DFT results

(001)-oriented polar orthorhombic Hf₀.₅Zr₀.₅O₂ (space group Pca2_1) between short-circuited titanium-terminated TiN(111) electrodes, 8 cation planes thick, ordered alloy, rock-salt TiN strained to fit the film, abrupt single-domain model, polarization counted from cubic fluorite, with W in place of the metal of the electrode's first plane at its top interface, polarized toward the top interface, at the interface that the polarization points away from by r2SCAN+rVV10 (remark: not checked against measurements) => areal density of contacts from the film's Hf to the electrode's Ti 12.6 per nm², shortest length of contacts from the film's Hf to the electrode's Ti 2.95 Å, mean length of contacts from the film's Hf to the electrode's Ti 3.42 Å